Calculated properties

formula  system  theory  remark  isotropic ²⁵Mg hyperfine coupling a [MHz]  axial ²⁵Mg hyperfine coupling b (A∥ = a + 2b) [MHz]
MgO  complex formed by a Ga dopant on a Mg site and a Sc dopant on a Mg site, charge +1, spin 1/2, about C2v symmetry, nucleus: Mg with 6 O at 2.08 to 2.11 Å, 4.13 Å from the atom with the most spin, mean of 2 alike  r2SCAN on HSE06 geometries  this charge is never the stable one; the isotropic part lacks core polarization  -4.57  -0.26